First-principles data

* a single Zr adatom at a close-packed step of Ag(100): r2SCAN+rVV10 (remark: this method missed its lab check on metal adatoms; the adatom is metastable, as it's lower once it enters or rearranges the surface; functionals disagree on its spin) ΔE_ads at the bottom of the step, from the free atom (negative for exothermic adsorption) -3.917 eV